At the PBEsol level, antimony substituting for silicon in LiGaSi2O6 (space group C2/c, no. 15) (1 of 8 replaced) shows a M_tot per cell of 1 μB and a maximum local spin moment of 0.184 μB. At the r2SCAN level, a neutral vacant aluminum site (next to 1 As and 3 P) in GaAl3P2As2 (space group P3m1, no. 156) (32-atom simulation cell, with respect to the elemental phases) shows a ΔEf of 4.9 eV. According to r2SCAN, MgCd2ZnO4 (space group P1, no. 1) has a lattice parameter a of 3.370 Å, a lattice parameter b of 5.872 Å and a cell length c of 5.964 Å. According to r2SCAN, strontium substituting for bismuth (6-fold site) in pilsenite (Bi4Te3) (1 of 16 replaced) has a lattice parameter a of 4.476 Å, a cell length c of 43.85 Å, an average nearest-neighbor distance at the 6-coordinate dopant site of 3.279 Å and a ΔV_atom/V_atom of 0.802 %. At the PBEsol level, V3Ru5 (space group Pbam, no. 55) shows a ΔEf of -0.2 eV/atom. At the WC level, Au8AgIn2 (001) (space group Immm, no. 71) (11.8 Å thick layer) shows a work function φ of 4.5 eV. According to r2SCAN, Zn8SeTe7 (space group P3m1, no. 156) has a lattice parameter a of 4.277 Å and a cell length c of 28.13 Å. At the r2SCAN level, a neutral vacant nitrogen site (site 5 of 6) in Zr4TiNbN6 (space group P3m1, no. 156) (48-atom simulation cell, with respect to the elemental phases) shows a ΔEf of 2.4 eV. According to AM05, arsenic substituting for cobalt (12-fold site) in Co2Al5 (space group P63/mmc, no. 194) (1 of 8 replaced) has a DOS near EF (about ±0.4 eV) of 0.318 states/eV per atom. At the PBEsol level, Sc5IrNi4 (101) (space group P4/mmm, no. 123) (9.2 Å thick layer) shows a DOS near EF (about ±0.2 eV) of 0.709 states/eV per atom. At the HSE06 level, the (100) surface of LuVO3 (space group Pnma) (5.5 Å film) (remark: doubtful: the result may have an error that comes from the set-up or the analysis) shows a maximum local spin moment of 1.556 μB. According to HISS, BaCrS2 (100) (space group P4/nmm, no. 129) (4.5 Å thick layer) (remark: doubtful: it includes the strain energy of another functional's geometry) has an E_surf of 0.5 J m-2. According to SevenNet-l3i5 (machine-learned potential), a neutral vacant indium site (site 4 of 6) in In3NP2 (space group P3m1, no. 156) (36-atom simulation cell, with respect to the elemental phases) has a ΔEf of 2.7 eV. At the rVV10 level, a neutral tellurium-on-sulfur antisite in InGaSTe (space group P-6m2, no. 187) (32-atom simulation cell, with respect to the elemental phases) shows a ΔEf of 0.4 eV. According to PBEsol+D3, Cu2GaAlSe4 (space group I-42m) has a theoretical energy of the lowest unoccupied state relative to the highest occupied state of 0.198 eV. According to PBEsol, Mg4NiCu (101) (space group P4/mcc, no. 124) (4.0 Å thick layer) has a theoretical E_gap of 0.0 eV. According to AM05, chromium substituting for magnesium in layered hexagonal MgMoN2 (1 of 8 replaced) (remark: doubtful: it includes the strain energy of another functional's geometry) has a ΔE_sub of 2.6 eV. At the HSE06 level, P substituting for Ti in anatase TiO2 (space group I41/amd) (1 in 10) shows a theoretical max. energy gap near EF of 3.221 eV and a theoretical energy of the lowest unoccupied state relative to the highest occupied state of 0.000 eV. In the lab, undoped TiO2 (anatase, I41/amd) shows a band gap of 3.2 eV (bulk value). At the PBEsol level, a neutral germanium-on-silicon antisite in La2Fe2GeSi (space group P4mm, no. 99) (24-atom simulation cell, with respect to the elemental phases) shows a ΔEf of 0.3 eV. According to r2SCAN-L, lead substituting for germanium in Sc3NiGa3Ge2 (space group P31m, no. 157) (1 of 6 replaced) has a DOS near EF (about ±0.4 eV) of 0.495 states/eV per atom. At the PET-MAD-S 1.6 (machine-learned potential) level, InAl5SbAs5 (space group Pm, no. 6) shows a longitudinal sound velocity vl (polycrystalline) of 5.080 km s⁻¹, a speed of sound (shear waves, polycrystal) of 2.874 km s⁻¹ and an elastic Debye temperature θD of 326.2 K. According to SG4, Au2Sn3 (0001) (space group P63/mmc, no. 194) (13.1 Å thick layer) has an E_surf of 0.7 J m-2. At the MS1 level, Ta2MoS5Se (space group Cm, no. 8) shows a DOS near EF (about ±0.2 eV) of 0.578 states/eV per atom. According to HSE06, La4Zr3O12 (space group R-3, no. 148) has a theoretical max. energy gap near EF of 5.549 eV and a theoretical energy of the lowest unoccupied state relative to the highest occupied state of 5.549 eV.